Computed values

With HSE06, we obtain for interstitial H in non-crystalline In-Hf oxide of metal ratio In:Hf = 5:1 (site-averaged value) (remark: a learned potential made the glass; probably too shallow; leaves out levels buried in the valence band, so may be too shallow) an EKS(H, occupied) − EC at charge state -1 of -2.03 eV.

With HSE06, we obtain for interstitial H in amorphous In-Si-Zn oxide (In:Si:Zn = 3:1:2) (mean over sites) (remark: a learned potential made the glass; probably too shallow; leaves out levels buried in the valence band, so may be too shallow) an EKS(H, occupied) − EC at charge state -1 of -2.06 eV.

With HSE06, we obtain for interstitial H in amorphous Sn-Zn oxide (Sn:Zn = 1:1) (mean over 5 sites with 1 Sn + 1 Zn around the site) (remark: a learned potential made the glass; probably too shallow; leaves out levels buried in the valence band) an EKS(H, occupied) − EC at charge state -1 of -1.94 eV.